Computed values

- the gas-phase ligand exchange Rh(acac)(cod) + BCl3 → Rh(cod)Cl + BCl2OC(CH3)(CHC(CH3)(O)), acac: acetylacetonate, cod: 1,5-cyclooctadiene: transition-state theory with Eckart tunneling on ωB97M-V//ωB97X-D3(BJ) (remark: not checked against measurements; overstated, as the saddle lies below the reactants) log10 of the reaction probability per collision (100 °C, high-pressure limit) -3.9, log10 of the reaction probability per collision (200 °C, high-pressure limit) -4.3, log10 of the reaction probability per collision (300 °C, high-pressure limit) -4.6, log10 of the reaction probability per collision (400 °C, high-pressure limit) -4.8
- a-HfO2 on monolayer WSe2, O atom (bonded to 2 Hf at 1.92 to 2.00 Å with an angle of 102°; 3.3 Å from the defect's centre; 1.4 Å into the amorphous HfO2 from the interface) at an O vacancy with added H (charge +1; 1.9 Å into the amorphous HfO2 from the interface) in a stack: PBEsol ΔSCF on HSE06+D3(BJ) geometries (remark: atoms' shifts narrowly missed their lab check; one small model of the interface) core-level O 1s binding-energy shift (relative to the same atom without the defect) 0.12 eV, initial-state part of the O 1s shift (relative to the same atom without the defect) 0.16 eV, final-state (screening) part of the O 1s shift (relative to the same atom without the defect) -0.04 eV
- MgO (Fm-3m), Tc on Mg's site, charge 0, spin 1/2, about D4h symmetry, nucleus: O with 6 Mg at 2.09 to 2.10 Å, 4.7 Å from the atom with the most spin, mean of 8 alike: r2SCAN on HSE06 geometries quadrupole coupling eQVzz/h of ¹⁷O -0.04 MHz, net spin on the atom (in its Voronoi cell) 0.001 electrons
- clean Ta(110), surface Ta atom (bonded to 2 H and 10 Ta, and to S of the adsorbate; 0.1 Å above the adsorbate-free surface's top heavy atom) beside reacted H2S (split into S (on Ta) and 2 × H (on Ta)), at a coverage of 0.81/nm²: r2SCAN ΔSCF on r2SCAN+rVV10 geometries (remark: other products may be lower) core-level Ta 4f7/2 binding energy (from the Fermi level, calibrated to one measured line) 22.34 eV, core-level Ta 4f7/2 binding-energy shift (relative to the substrate's own line) 0.77 eV, initial-state part of the Ta 4f7/2 shift (relative to the substrate's own line) 0.86 eV, final-state (screening) part of the Ta 4f7/2 shift (relative to the substrate's own line) -0.09 eV
- Si3H8 adsorbed on Si-terminated CoSi2(111) precovered with 3.4 (EtCp) per nm², 1.49 nm² cell: rev-vdW-DF2 (remark: the layer has a lower arrangement that the search missed) net Bader charge on the adsorbate 0.01 e, work function change on adsorption 0.08 eV, highest harmonic wavenumber of the adsorbate 2162 cm-1
- orthorhombic IrSi (iridium silicide) (Pnma, #62), MnP-type phase, cell edges b < a < c, stretched along [001] with zero transverse and shear stresses: PBEsol (remark: the same calculation in r2SCAN missed its lab check) ideal tensile strength (first peak of the true stress) 24.5 GPa
- monoclinic HfO2, Ir_i defect, charge +2, spin 1/2, about Ci symmetry, nucleus: Hf with 7 O at 2.04 to 2.26 Å, 3.78 Å from the atom with the most spin, mean of 2 alike: r2SCAN on HSE06 geometries (remark: hardly checked against measurements for such a metal; the isotropic part lacks core polarization) isotropic ¹⁷⁷Hf hyperfine coupling a -1.96 MHz, axial ¹⁷⁷Hf hyperfine coupling b (A∥ = a + 2b) -0.09 MHz
- AlN (aluminum nitride), V_N-Ga_Al, net spin moment: 1 μB for charge 0, 0 μB for charge -1, metastable defect configuration for charge 0: DD-r2SCAN (remark: a lower electronic state was found; such values missed their lab check) emission width at 0 K (electron capture at charge 0) 0.52 eV, emission width at 0 K (hole capture at charge -1) 0.54 eV
- ZnF2(110) with one added ZnF2 unit, reaction Zn(HCOO)* + F* → ZnF(HCOO)(g) at the added Zn atom (originally bonded to 5 F), 1.65 nm² cell: r2SCAN+rVV10 (remark: not checked against measurements) desorption energy of the etch product 2.99 eV
- SiO2 on 4H-SiC(11-20), C atom (bonded to 1 H at 1.09 Å and 3 Si at 1.79 to 1.84 Å; bonded to the added H; 1.0 Å into the 4H-SiC from the interface) at N on C's site with added H (charge 0; 2.1 Å into the 4H-SiC from the interface) in a stack: HSE06 ΔSCF (remark: atoms' shifts narrowly missed their lab check; one small model of the interface) core-level C 1s binding-energy shift (relative to the same atom without the defect) -1.67 eV
- cubic ZrC (zirconium carbide) (Fm-3m, #225), Na_Zr defect: r2SCAN (remark: not checked against measurements) solution energy (against bulk Na and bulk Zr) 7.18 eV
- AlH3(N(CH3)3) adsorbed on Al/Ir-terminated IrAl(110) precovered with 9.8 F per nm², 1.02 nm² cell: rev-vdW-DF2 (remark: this method missed its lab check on clean surfaces; the surface itself rearranges; a bond is so stretched that an adsorbate may be little more than its pieces; the layer rearranges into a lower form than its reference; it may split as it lands; the layer has a lower arrangement that the search missed; the search may have missed a lower arrangement of the layer; may include a further rebuilding of the surface) adsorption energy (negative if bound) -4.94 eV
- cubic Ir (Fm-3m, #225), [1-12]-oriented step edge on the (110) face, stepped (13 11 -1) face without reconstruction, monolayer steps, 13.3 Å terrace width, 6-coordinate Ir atom counting bonds up to 3.25 Å: PBEsol outward displacement from the bulk site (normal to the vicinal surface) -0.20 Å, mean change in its bond lengths from the bulk -3.9 %, centre of its occupied d states (relative to the Fermi level) -2.84 eV
- amorphous In-Zn-O with In:Zn = 1:2, In atom (bonded to 5 O; 2.79 Å from the defect) at an O vacancy (charge +2; the missing O was bonded to 2 In and 2 Zn; nearest metals Zn at 2.2 Å, Zn at 2.7 Å, In at 2.8 Å, In at 3.0 Å and Zn at 3.1 Å): LAK on r2SCAN geometries (remark: such values missed their lab check, which had only other elements; a learned potential made the glass) quadrupole coupling C_Q of ¹¹⁵In -127 MHz
- N vacancy near the interface of SiO2 on the polar faces of GaN, GaN side of interface 2, the N-face (000-1) of GaN facing SiO2, 3.2 Å in, 4 Ga neighbours: r2SCAN (remark: one site in one model; the same calculation in HSE06 missed its lab check) transition level above valence band of GaN (+1/-1) 2.35 eV
- (Nd, Al) co-substituted perovskite SrTiO3 (2 Nd on Sr sites and 2 Al on Ti sites per 8 formula units), single SQS supercell, relaxed to zero stress, Cm symmetry, pseudocubic lattice with a ≤ b ≤ c, monodomain at 0 K, strain clamped: PBEsol (remark: the same calculation in r2SCAN+rVV10 missed its lab check; functionals disagree on whether it's polar; the cell is polar, so this may be a frozen ferroelectric's response; omits the quantum motion that keeps real SrTiO3 non-polar) mean static permittivity 144, static permittivity along a 145, static permittivity along b 144, static permittivity along c 144
- wurtzite GaN (P63mc), Al on Ga's site next to Fe on Ga's site, charge 0, spin 5/2, about C1 symmetry, nucleus: Fe with 4 N at 1.96 to 1.97 Å, part of the defect and with the most spin: PBEsol on HSE06 geometries (remark: transition-metal guests' couplings missed their lab check; the orbital term is left out, and may be large) isotropic ⁵⁷Fe hyperfine coupling a -11.4 MHz, axial ⁵⁷Fe hyperfine coupling b (A∥ = a + 2b) 0.07 MHz
- zincblende zinc telluride, potassium-on-zinc substitution: HSE06 (remark: not checked against measurements) highest stable charge 1 e, lowest stable charge -1 e
- a-InGaZnO4 (6.9 OH/nm²), surface In atom (bonded to 5 O, and to O of the adsorbate; 1.2 Å below the adsorbate-free surface's top heavy atom) beside the adsorbed product of the step O-Sn(OMe)3* + H2O → O-Sn(OH)(OMe)2* + MeOH (earlier: Sn(OMe)4 monomer binds at O-H and loses OMe as MeOH), at a coverage of 0.86/nm²: r2SCAN ΔSCF on r2SCAN+rVV10 geometries (remark: its lab check passed, but had no case like this; one small patch, and a learned potential made the glass; the surface is metastable, as it has a lower form; its calibration, in a metal, may not carry over; the product may have lower forms) core-level In 3d5/2 binding energy (from the vacuum level of the adsorbate-free surface, calibrated to one measured line) 449.50 eV
- gas-phase protolysis Ru(Me-amd)2(CO)2 + CH3OH → Ru(Me-amd)(CH3O)(CO)2 + HMe-amd, HMe-amd: N,N'-dimethylacetamidine, Me-amd: N,N'-dimethylacetamidinate: PW6B95-D3(BJ)//ωB97X-D3(BJ) (remark: the same calculation in ωB97M-V missed its lab check on activation energies; the saddle lies below the separated products) activation enthalpy at 298 K (from separated reactants, singlet path) 34.3 kJ/mol
- amorphous In-Ga-Zn oxide (In:Ga:Zn = 3:2:1), In atom (bonded to 5 O; 3.75 Å from the defect) at interstitial H (charge -1; as a hydroxyl; nearest metals Ga at 2.5 Å, In at 2.7 Å, In at 2.9 Å, In at 2.9 Å and In at 3.0 Å): r2SCAN (remark: not checked against measurements; a learned potential made the glass; it may ionize in a larger cell; metals trap two of the electrons, and in HSE06 such forms are almost never as stable as charge +1; includes a lasting rearrangement of the glass; without the cell's charged background, about 0.2 eV higher per unit of positive charge; with the core hole its sign may differ) initial-state In 1s binding-energy shift (relative to its element's mean in the defect-free film) 0.18 eV, initial-state In 1s binding-energy shift (relative to the same atom without the defect) 0.21 eV
- GaP (gallium phosphide), H_i-O_P, charge +2, Cs symmetry, local vibrational mode: the highest of 4, mainly a stretch of O-H: r2SCAN share of the mode's kinetic energy (on the defect's H) 0.94, share of the mode's kinetic energy (on the defect's O) 0.06, angle of the motion from a ⟨110⟩ direction (for the defect's H) 11 degrees
- a-InGaZnO (In:Ga:Zn = 5:1:6), Zn atom (with a share of the trapped electrons; neighbours O at 1.94, 1.95 and 2.03 Å; nearest metal In at 2.50 Å; 3.86 Å from the defect) at an O vacancy holding one H (charge -1; as H on metal; the missing O was bonded to 3 In and 1 Zn; nearest metals Zn at 1.7 Å, In at 1.9 Å, In at 2.7 Å, Zn at 3.1 Å and In at 3.2 Å): r2SCAN (remark: not checked against measurements; a learned potential made the glass; metals trap two of the electrons, and in HSE06 such forms are almost never as stable as charge +1; without the cell's charged background, about 0.2 eV higher per unit of positive charge; with the core hole its sign may differ) initial-state Zn 1s binding-energy shift (relative to its element's mean in the defect-free film) 0.65 eV, initial-state Zn 1s binding-energy shift (relative to the same atom without the defect) 0.24 eV
- Nb_6 cluster on α-Al2O3(0001) hydroxylated with 15.3 bridging OH per nm², lowest in energy among the flat-lying isomers: r2SCAN+rVV10 (remark: the program warned about an electronic state; the flat form isn't level) shortest Nb-Nb distance within the cluster 2.25 Å, shortest distance to a surface H atom 2.16 Å, net Bader charge on the cluster 0.56 e, net Hirshfeld spin moment on the cluster 0.1 μB, adhesion energy against the free cluster frozen in this shape (positive if bound) 4.09 eV
- TiN (titanium nitride) (Fm-3m, #225), ordered Mn-for-Ti substitution (1 per 8 Ti sites), neutral Ti7MnN8 cell of symmetry Fm-3m, in tension along [100], other stresses relaxed: r2SCAN volume change (at 15% tensile strain) 9.4 %, volume change (at 17.5% tensile strain) 11.0 %, volume change (at 20% tensile strain) 12.6 %
- GaAs (gallium arsenide), Fe_i defect, charge +2, spin 2, about C3v symmetry, nucleus: As with 1 Fe at 2.48 Å and 4 Ga at 2.51 to 2.55 Å, 2.48 Å from the atom with the most spin, mean of 3 alike: HSE06 (remark: the isotropic part lacks core polarization; in a test radical the isotropic part was over 25% off the all-electron value) principal ⁷⁵As hyperfine value (smallest in size) 0.94 MHz, principal ⁷⁵As hyperfine value (middle in size) 7.47 MHz, principal ⁷⁵As hyperfine value (largest in size) 18.1 MHz
- tetragonal Ta4N5 (tantalum nitride) (I4/m, #87), C_i diffusion, carbon substitutes for and ejects a lattice nitrogen atom during migration, along [001], where diffusion is fastest: RPBE + harmonic transition-state theory on rescaled r2SCAN geometries and vibrations (remark: not checked against measurements; most of the impurity would be trapped at vacancies, so a measured diffusivity would be lower) log10 of the diffusivity in m²/s (100 °C) -43.2, log10 of the diffusivity in m²/s (400 °C) -26.4, log10 of the diffusivity in m²/s (800 °C) -18.6, activation energy of diffusion (Arrhenius slope at 400 °C) 2.79 eV, log10 of the diffusion prefactor D0 in m²/s (400 °C) -5.5
- GaSb (F-43m), in tension along [110], other stresses relaxed: r2SCAN (remark: this method missed its lab check) ideal tensile strength (first peak of the true stress) 9.41 GPa, ratio of the ideal strength to the Young's modulus 0.106
- the gas-phase ion-pair formation e⁻ + Te(SMe)2 → Te(SMe)⁻ + SMe⁺ (rearranged) + e⁻: ωB97M-V//ωB97X-D3(BJ) (remark: not checked against measurements) thermochemical threshold energy at 0 K 8.03 eV
- an O vacancy holding one H in amorphous In-Mg oxide (In:Mg = 5:1), mean over sites: HSE06 (remark: a learned potential made the glass; not checked against measurements; in r2SCAN it would probably ionise first at some sites) lowest single-hop barrier (charge +1, H moves among the metals) 1.22 eV
- the aqueous cleavage of the Ga-N bond of Ga(OH)2(H2O)-NHGa(OH)2(H2O) (a cluster model of GaN) by HBr, 3 further explicit waters, etchant at 1 mol/L, its parts already together, a path on which the metal first binds the new group: ωB97M-V/SMD//B3LYP-D4 (remark: this method missed its lab check; includes the metal's uptake of water; the metal may hold too few waters; forms with a further bridge, which can be much lower, were left out) Gibbs energy of the reactant complex relative to the separated reactants (25 °C) -35.3 kJ/mol, Gibbs energy of the first transition state relative to the separated reactants (Ga-Br forms, 25 °C) -26.0 kJ/mol
- SF6 on the unhydroxylated, clean rutile SnO2(110) slab, associative (non-dissociative) adsorption at 0.78 nm⁻²: RPBE-D3//r2SCAN+rVV10 (remark: not checked against measurements; depends on the slab's thickness) adsorption energy (negative if bound) -0.25 eV